Simulation summary

With transition-state theory on r2SCAN+rVV10, we obtain for bis(acetylacetonato)dicarbonylruthenium adsorbed on a-TiO<sub>2</sub> with an OH site density of 4.1 sites/nm² (1.46 nm² supercell) (remark: not checked against measurements; a lower, reacted state exists; one patch of a glass that a learned potential made) an activation energy of non-dissociative desorption at 250 °C (Arrhenius) of 1.20 eV, a log10 A (s⁻¹), molecular desorption, 250 °C of 20.3, a log10 k<sub>des</sub> (k<sub>des</sub> in s⁻¹) for desorption of the intact molecule at 150 °C of 6.0, a log10 k<sub>des</sub> (k<sub>des</sub> in s⁻¹) for desorption of the intact molecule at 250 °C of 8.8, a log10 k<sub>des</sub> (k<sub>des</sub> in s⁻¹) for desorption of the intact molecule at 350 °C of 10.6 and a log10 k<sub>des</sub> (k<sub>des</sub> in s⁻¹) for desorption of the intact molecule at 450 °C of 11.9.

With transition-state theory on r2SCAN+rVV10, we obtain for tetrakis(ethylmethylamido)hafnium adsorbed on chlorinated monoclinic HfO2(-111), with 2.3 terminal Cl and 6.9 bridging Cl per nm² (1.31 nm² cell) (remark: not checked against measurements; includes the strain of a crowded layer) an activation energy of non-dissociative desorption at 250 °C (Arrhenius) of 0.71 eV, a log10 A (s⁻¹), molecular desorption, 250 °C of 19.2, a log10 k<sub>des</sub> (k<sub>des</sub> in s⁻¹) for desorption of the intact molecule at 150 °C of 10.7 and a log10 k<sub>des</sub> (k<sub>des</sub> in s⁻¹) for desorption of the intact molecule at 250 °C of 12.3.

With transition-state theory on rev-vdW-DF2//r2SCAN+rVV10, we obtain for bis(tert-butylimido)bis(dimethylamido)molybdenum adsorbed on a full inhibitor layer of aniline (bound by aniline → C6H6N* + ½ H2; 2.7 per nm²), less one molecule per cell, on clean tungsten (110) surface (1.48 nm² supercell) (remark: not checked against measurements; with estimated vibrations) an activation energy of non-dissociative desorption at 250 °C (Arrhenius) of 0.92 eV, a log10 k<sub>des</sub> (k<sub>des</sub> in s⁻¹) for desorption of the intact molecule at 150 °C of 8.7, a log10 k<sub>des</sub> (k<sub>des</sub> in s⁻¹) for desorption of the intact molecule at 250 °C of 10.8 and a log10 k<sub>des</sub> (k<sub>des</sub> in s⁻¹) for desorption of the intact molecule at 350 °C of 12.2.

With transition-state theory on r2SCAN+rVV10, we obtain for tricarbonyl(trimethylenemethane)ruthenium adsorbed on a full inhibitor layer of 1,2-ethanedithiol (bound by ethanedithiol → C2H5S2* + ½ H2; 3.2 per nm²), less one molecule per cell, on clean ruthenium (0001) surface (1.57 nm² supercell) (remark: not checked against measurements; the inhibitors move aside, over an unknown barrier; with estimated vibrations) an activation energy of non-dissociative desorption at 250 °C (Arrhenius) of 3.02 eV, a log10 A (s⁻¹), molecular desorption, 250 °C of 18.2, a log10 k<sub>des</sub> (k<sub>des</sub> in s⁻¹) for desorption of the intact molecule at 150 °C of -17.8, a log10 k<sub>des</sub> (k<sub>des</sub> in s⁻¹) for desorption of the intact molecule at 250 °C of -10.9 and a log10 k<sub>des</sub> (k<sub>des</sub> in s⁻¹) for desorption of the intact molecule at 350 °C of -6.2.

With transition-state theory on HSE06-D3(BJ)//r2SCAN+rVV10, we obtain for MoO2Cl2 adsorbed on a full inhibitor layer of octylphosphonic acid (bound by OctPO3H2 → OctPO3H2*; 4.5 per nm²), less one molecule per cell, on a-Al<sub>2</sub>O<sub>3</sub> with an OH site density of 7.2 sites/nm² (1.11 nm² supercell) (remark: not checked against measurements; one patch of a glass that a learned potential made; the reference layer relaxed to a lower form; the slab has a lower form; with estimated vibrations) an activation energy of non-dissociative desorption at 400 °C (Arrhenius) of 0.82 eV, a log10 k<sub>des</sub> (k<sub>des</sub> in s⁻¹) for desorption of the intact molecule at 250 °C of 9.4, a log10 k<sub>des</sub> (k<sub>des</sub> in s⁻¹) for desorption of the intact molecule at 400 °C of 11.2 and a log10 k<sub>des</sub> (k<sub>des</sub> in s⁻¹) for desorption of the intact molecule at 550 °C of 12.3.

With transition-state theory on r2SCAN+rVV10, we obtain for bis(1-dimethylamino-2-propoxo)nickel adsorbed on methylated amorphous SiO2 (a model of SiOCH), with 2.8 Si-CH3 and 1.4 OH per nm² (1.45 nm² cell) (remark: not checked against measurements; one patch of a glass that a learned potential made; the slab may have a lower form) an activation energy of non-dissociative desorption at 250 °C (Arrhenius) of 1.22 eV, a log10 A (s⁻¹), molecular desorption, 250 °C of 18.8, a log10 k<sub>des</sub> (k<sub>des</sub> in s⁻¹) for desorption of the intact molecule at 150 °C of 4.2, a log10 k<sub>des</sub> (k<sub>des</sub> in s⁻¹) for desorption of the intact molecule at 250 °C of 7.0, a log10 k<sub>des</sub> (k<sub>des</sub> in s⁻¹) for desorption of the intact molecule at 350 °C of 8.9 and a log10 k<sub>des</sub> (k<sub>des</sub> in s⁻¹) for desorption of the intact molecule at 450 °C of 10.3.

With transition-state theory on ωB97M-V//r2SCAN+rVV10, we obtain for Si2H6 adsorbed on Ge(100) (2×1) reconstructed surface with every dimer atom capped by one H (1.28 nm² supercell) (remark: not checked against measurements) an activation energy of non-dissociative desorption at 250 °C (Arrhenius) of 0.40 eV, a log10 k<sub>des</sub> (k<sub>des</sub> in s⁻¹) for desorption of the intact molecule at 150 °C of 10.7, a log10 k<sub>des</sub> (k<sub>des</sub> in s⁻¹) for desorption of the intact molecule at 250 °C of 11.7, a log10 k<sub>des</sub> (k<sub>des</sub> in s⁻¹) for desorption of the intact molecule at 350 °C of 12.3 and a log10 k<sub>des</sub> (k<sub>des</sub> in s⁻¹) for desorption of the intact molecule at 450 °C of 12.7.

With transition-state theory on HSE06-D3(BJ)//r2SCAN+rVV10, we obtain for dimethylbis(methylcyclopentadienyl)hafnium adsorbed on amorphous MoO3 with 4.1 OH per nm² (a model of molybdenum's native oxide) (1.46 nm² cell) (remark: not checked against measurements; one patch of a glass that a learned potential made) an activation energy of non-dissociative desorption at 250 °C (Arrhenius) of 0.83 eV, a log10 k<sub>des</sub> (k<sub>des</sub> in s⁻¹) for desorption of the intact molecule at 150 °C of 7.6, a log10 k<sub>des</sub> (k<sub>des</sub> in s⁻¹) for desorption of the intact molecule at 250 °C of 9.6, a log10 k<sub>des</sub> (k<sub>des</sub> in s⁻¹) for desorption of the intact molecule at 350 °C of 10.8 and a log10 k<sub>des</sub> (k<sub>des</sub> in s⁻¹) for desorption of the intact molecule at 450 °C of 11.7.

Calculations on H2 adsorbed on O-MoOCl<sub>3</sub>*-bearing amorphous WO<sub>3</sub> surface (4.1 OH per nm², representing native WOx) formed by O-H* + MoOCl<sub>4</sub> → O-MoOCl<sub>3</sub>* + HCl (1.46 nm² supercell) with transition-state theory on ωB97M-V//r2SCAN+rVV10 (remark: not checked against measurements; one patch of a glass that a learned potential made; the precursor's own reaction is doubtful; the reference surface relaxed to a lower form) yield an activation energy of non-dissociative desorption at 250 °C (Arrhenius) of 0.03 eV, a log10 k<sub>des</sub> (k<sub>des</sub> in s⁻¹) for desorption of the intact molecule at 150 °C of 12.5, a log10 k<sub>des</sub> (k<sub>des</sub> in s⁻¹) for desorption of the intact molecule at 250 °C of 12.6, a log10 k<sub>des</sub> (k<sub>des</sub> in s⁻¹) for desorption of the intact molecule at 350 °C of 12.7 and a log10 k<sub>des</sub> (k<sub>des</sub> in s⁻¹) for desorption of the intact molecule at 450 °C of 12.7.

With transition-state theory on rev-vdW-DF2//r2SCAN+rVV10, we obtain for tricarbonyl(2,3-dimethylbutadiene)ruthenium adsorbed on bare cubic TaN(100), distorted (1.54 nm² supercell) (remark: not checked against measurements; a structure isn't fully relaxed; includes a rearrangement of the surface; its electronic state is in doubt; the adsorbed molecule has a nearly broken bond; the ideal slab's distortion is peculiar to this cell) an activation energy of non-dissociative desorption at 250 °C (Arrhenius) of 2.61 eV, a log10 k<sub>des</sub> (k<sub>des</sub> in s⁻¹) for desorption of the intact molecule at 150 °C of -10.3, a log10 k<sub>des</sub> (k<sub>des</sub> in s⁻¹) for desorption of the intact molecule at 250 °C of -4.3, a log10 k<sub>des</sub> (k<sub>des</sub> in s⁻¹) for desorption of the intact molecule at 350 °C of -0.3 and a log10 k<sub>des</sub> (k<sub>des</sub> in s⁻¹) for desorption of the intact molecule at 450 °C of 2.6.

Calculations on RuO4 adsorbed on a full inhibitor layer of octylphosphonic acid (bound by OctPO3H2 → PC8H18O3* + ½ H2; 5.0 per nm²), less one molecule per cell, on bare (100) face of TiN (1.78 nm² supercell) with transition-state theory on rev-vdW-DF2//r2SCAN+rVV10 (remark: not checked against measurements; its electronic state is in doubt; with estimated vibrations) yield an activation energy of non-dissociative desorption at 250 °C (Arrhenius) of 3.99 eV, a log10 k<sub>des</sub> (k<sub>des</sub> in s⁻¹) for desorption of the intact molecule at 150 °C of -29.7, a log10 k<sub>des</sub> (k<sub>des</sub> in s⁻¹) for desorption of the intact molecule at 250 °C of -20.6 and a log10 k<sub>des</sub> (k<sub>des</sub> in s⁻¹) for desorption of the intact molecule at 350 °C of -14.5.

With transition-state theory on rev-vdW-DF2//r2SCAN+rVV10, we obtain for (cyclopentadienyl)tris(dimethylamido)hafnium adsorbed on bare Ir(111) (1.02 nm² cell) (remark: this method missed its lab check on desorption; crowded by its periodic images; the adsorbed molecule has a nearly broken bond) an activation energy of non-dissociative desorption at 250 °C (Arrhenius) of 3.11 eV, a log10 k<sub>des</sub> (k<sub>des</sub> in s⁻¹) for desorption of the intact molecule at 150 °C of -14.6, a log10 k<sub>des</sub> (k<sub>des</sub> in s⁻¹) for desorption of the intact molecule at 250 °C of -7.4, a log10 k<sub>des</sub> (k<sub>des</sub> in s⁻¹) for desorption of the intact molecule at 350 °C of -2.6 and a log10 k<sub>des</sub> (k<sub>des</sub> in s⁻¹) for desorption of the intact molecule at 450 °C of 0.8.

Calculations on HfCl4 adsorbed on a full inhibitor layer of butylphosphonic acid (bound by BuPO3H2 → PC4H10O3* + ½ H2; 4.8 per nm²) on clean platinum (111) surface (1.67 nm² supercell) with transition-state theory on r2SCAN+rVV10 (remark: not checked against measurements; with estimated vibrations) yield an activation energy of non-dissociative desorption at 250 °C (Arrhenius) of 0.91 eV, a log10 A (s⁻¹), molecular desorption, 250 °C of 17.2, a log10 k<sub>des</sub> (k<sub>des</sub> in s⁻¹) for desorption of the intact molecule at 150 °C of 6.3, a log10 k<sub>des</sub> (k<sub>des</sub> in s⁻¹) for desorption of the intact molecule at 250 °C of 8.4 and a log10 k<sub>des</sub> (k<sub>des</sub> in s⁻¹) for desorption of the intact molecule at 350 °C of 9.8.

Calculations on tricarbonyl(trimethylenemethane)ruthenium adsorbed on a full inhibitor layer of pyridine (bound by pyridine → pyridine*; 1.9 per nm²), less one molecule per cell, on model ruthenium native oxide, disordered RuO<sub>2</sub> on Ru(0001), OH density 3.8 per nm² (1.57 nm² supercell) with transition-state theory on rev-vdW-DF2//r2SCAN+rVV10 (remark: not checked against measurements; its electronic state is in doubt; one patch of a glass that a learned potential made; with estimated vibrations) yield an activation energy of non-dissociative desorption at 250 °C (Arrhenius) of 0.84 eV, a log10 k<sub>des</sub> (k<sub>des</sub> in s⁻¹) for desorption of the intact molecule at 150 °C of 8.1, a log10 k<sub>des</sub> (k<sub>des</sub> in s⁻¹) for desorption of the intact molecule at 250 °C of 10.1 and a log10 k<sub>des</sub> (k<sub>des</sub> in s⁻¹) for desorption of the intact molecule at 350 °C of 11.4.

Calculations on tetrakis(dimethylamido)hafnium adsorbed on a full inhibitor layer of bis(dimethylamino)dimethylsilane (bound by SiMe2(NMe2)2 + H* → SiC4H12N* + C2H7N; 2.8 per nm²), less one molecule per cell, on wurtzite CoO(0001) with 5.7 bridging OH per nm² (a model of cobalt's native oxide) (1.40 nm² cell) with transition-state theory on HSE06-D3(BJ)//r2SCAN+rVV10 (remark: not checked against measurements; with estimated vibrations) yield an activation energy of non-dissociative desorption at 250 °C (Arrhenius) of 0.74 eV, a log10 k<sub>des</sub> (k<sub>des</sub> in s⁻¹) for desorption of the intact molecule at 150 °C of 10.3 and a log10 k<sub>des</sub> (k<sub>des</sub> in s⁻¹) for desorption of the intact molecule at 250 °C of 12.0.

Calculations on RuO4 adsorbed on a full inhibitor layer of isopropanol (bound by iPrOH → C3H7O* + ½ H2; 3.4 per nm²), less one molecule per cell, on clean copper (111) surface (1.48 nm² supercell) with transition-state theory on r2SCAN+rVV10 (remark: not checked against measurements; the inhibitors move aside, over an unknown barrier; with estimated vibrations) yield an activation energy of non-dissociative desorption at 250 °C (Arrhenius) of 3.73 eV, a log10 A (s⁻¹), molecular desorption, 250 °C of 17.0, a log10 k<sub>des</sub> (k<sub>des</sub> in s⁻¹) for desorption of the intact molecule at 150 °C of -27.5, a log10 k<sub>des</sub> (k<sub>des</sub> in s⁻¹) for desorption of the intact molecule at 250 °C of -19.0 and a log10 k<sub>des</sub> (k<sub>des</sub> in s⁻¹) for desorption of the intact molecule at 350 °C of -13.2.

Calculations on MoCl5 adsorbed on a full inhibitor layer of aniline (bound by aniline → C6H6N* + ½ H2; 2.4 per nm²), less one molecule per cell, on clean tantalum (110) surface (1.23 nm² supercell) with transition-state theory on optB88-vdW//r2SCAN+rVV10 (remark: not checked against measurements; with estimated vibrations) yield an activation energy of non-dissociative desorption at 400 °C (Arrhenius) of 6.47 eV, a log10 k<sub>des</sub> (k<sub>des</sub> in s⁻¹) for desorption of the intact molecule at 250 °C of -43.4, a log10 k<sub>des</sub> (k<sub>des</sub> in s⁻¹) for desorption of the intact molecule at 400 °C of -29.5 and a log10 k<sub>des</sub> (k<sub>des</sub> in s⁻¹) for desorption of the intact molecule at 550 °C of -20.7.

Calculations on MoCl5 adsorbed on a full inhibitor layer of octylphosphonic acid (bound by OctPO3H2 → PC8H18O3* + ½ H2; 5.9 per nm²), less one molecule per cell, on clean molybdenum (110) surface (1.54 nm² supercell) with transition-state theory on optB88-vdW//r2SCAN+rVV10 (remark: not checked against measurements; each molecule is taken to wait as the bound ion; the adsorbed precursor is ionized, so this holds only at about one per cell; the reference layer relaxed to a lower form; with estimated vibrations) yield an activation energy of non-dissociative desorption at 400 °C (Arrhenius) of 1.51 eV, a log10 k<sub>des</sub> (k<sub>des</sub> in s⁻¹) for desorption of the intact molecule at 250 °C of 2.3, a log10 k<sub>des</sub> (k<sub>des</sub> in s⁻¹) for desorption of the intact molecule at 400 °C of 5.6 and a log10 k<sub>des</sub> (k<sub>des</sub> in s⁻¹) for desorption of the intact molecule at 550 °C of 7.6.

Calculations on MoCl5 adsorbed on a full inhibitor layer of aniline (bound by aniline + OH* → C6H6N* + H2O; 3.3 per nm²) on hydroxylated (0001) face of hexagonal La<sub>2</sub>O<sub>3</sub> at an areal OH density of 10.0 nm⁻² (1.20 nm² supercell) with transition-state theory on HSE06-D3(BJ)//r2SCAN+rVV10 (remark: not checked against measurements; the adsorbed precursor is ionized, so this holds only at about one per cell; the slab has a lower form; the surface has many forms, and lower ones may exist; with estimated vibrations) yield an activation energy of non-dissociative desorption at 400 °C (Arrhenius) of 1.12 eV, a log10 k<sub>des</sub> (k<sub>des</sub> in s⁻¹) for desorption of the intact molecule at 250 °C of 5.7, a log10 k<sub>des</sub> (k<sub>des</sub> in s⁻¹) for desorption of the intact molecule at 400 °C of 8.2 and a log10 k<sub>des</sub> (k<sub>des</sub> in s⁻¹) for desorption of the intact molecule at 550 °C of 9.7.

Calculations on tricarbonyl(trimethylenemethane)ruthenium adsorbed on a full inhibitor layer of (dimethylamino)trimethylsilane (bound by SiMe3(NMe2) + H* → SiC3H9* + C2H7N; 2.3 per nm²), less one molecule per cell, on hydroxylated rutile SnO<sub>2</sub>(110) surface, terminal OH density 4.7 nm⁻² and bridging OH density 4.7 nm⁻² (1.29 nm² supercell) with transition-state theory on optB88-vdW//r2SCAN+rVV10 (remark: not checked against measurements; sensitive to the slab's thickness; with estimated vibrations) yield an activation energy of non-dissociative desorption at 250 °C (Arrhenius) of 0.77 eV, a log10 k<sub>des</sub> (k<sub>des</sub> in s⁻¹) for desorption of the intact molecule at 150 °C of 8.4, a log10 k<sub>des</sub> (k<sub>des</sub> in s⁻¹) for desorption of the intact molecule at 250 °C of 10.2 and a log10 k<sub>des</sub> (k<sub>des</sub> in s⁻¹) for desorption of the intact molecule at 350 °C of 11.3.

With transition-state theory on r2SCAN+rVV10, we obtain for bis(ethylcyclopentadienyl)ruthenium adsorbed on Si<sub>0.5</sub>Ge<sub>0.5</sub>(100)-(2×1):H (1 H per dimer atom) (1.22 nm² supercell) (remark: not checked against measurements; one random arrangement of the alloy) an activation energy of non-dissociative desorption at 250 °C (Arrhenius) of 0.55 eV, a log10 A (s⁻¹), molecular desorption, 250 °C of 17.2, a log10 k<sub>des</sub> (k<sub>des</sub> in s⁻¹) for desorption of the intact molecule at 150 °C of 10.6, a log10 k<sub>des</sub> (k<sub>des</sub> in s⁻¹) for desorption of the intact molecule at 250 °C of 11.9 and a log10 k<sub>des</sub> (k<sub>des</sub> in s⁻¹) for desorption of the intact molecule at 350 °C of 12.7.

With transition-state theory on optB88-vdW//r2SCAN+rVV10, we obtain for RuO4 adsorbed on Si(100)-(2×1), with one OH and one H on each dimer, and every OH on the same side of the row (1.18 nm² cell) (remark: not checked against measurements; a lower, reacted state exists; an electron probably moves on adsorption) an activation energy of non-dissociative desorption at 250 °C (Arrhenius) of 0.73 eV, a log10 k<sub>des</sub> (k<sub>des</sub> in s⁻¹) for desorption of the intact molecule at 150 °C of 7.4, a log10 k<sub>des</sub> (k<sub>des</sub> in s⁻¹) for desorption of the intact molecule at 250 °C of 9.1, a log10 k<sub>des</sub> (k<sub>des</sub> in s⁻¹) for desorption of the intact molecule at 350 °C of 10.2 and a log10 k<sub>des</sub> (k<sub>des</sub> in s⁻¹) for desorption of the intact molecule at 450 °C of 11.0.

With transition-state theory on rev-vdW-DF2//r2SCAN+rVV10, we obtain for H2 adsorbed on amorphous Si3N4 with 4.3 NH2 and 4.3 NH per nm², carrying the product of N-H* + Ru(EtCp)(NC4H4) → N-Ru(EtCp)* + pyrrole (1.16 nm² supercell) (remark: not checked against measurements; one patch of a glass that a learned potential made; the precursor's own reaction is doubtful; the slab has a lower form) an activation energy of non-dissociative desorption at 250 °C (Arrhenius) of 0.01 eV, a log10 k<sub>des</sub> (k<sub>des</sub> in s⁻¹) for desorption of the intact molecule at 150 °C of 12.7, a log10 k<sub>des</sub> (k<sub>des</sub> in s⁻¹) for desorption of the intact molecule at 250 °C of 12.8, a log10 k<sub>des</sub> (k<sub>des</sub> in s⁻¹) for desorption of the intact molecule at 350 °C of 12.8 and a log10 k<sub>des</sub> (k<sub>des</sub> in s⁻¹) for desorption of the intact molecule at 450 °C of 12.8.

With transition-state theory on rev-vdW-DF2//r2SCAN+rVV10, we obtain for MoCl5 adsorbed on a full inhibitor layer of (dimethylamino)trimethylsilane (bound by SiMe3(NMe2) → SiC5H14N* + H*; 2.7 per nm²) on bare Si-Co-Si-terminated CoSi<sub>2</sub>(111) surface (1.10 nm² supercell) (remark: not checked against measurements; the adsorbed precursor is ionized, so this holds only at about one per cell; with estimated vibrations) an activation energy of non-dissociative desorption at 400 °C (Arrhenius) of 0.88 eV, a log10 k<sub>des</sub> (k<sub>des</sub> in s⁻¹) for desorption of the intact molecule at 250 °C of 8.3, a log10 k<sub>des</sub> (k<sub>des</sub> in s⁻¹) for desorption of the intact molecule at 400 °C of 10.2 and a log10 k<sub>des</sub> (k<sub>des</sub> in s⁻¹) for desorption of the intact molecule at 550 °C of 11.4.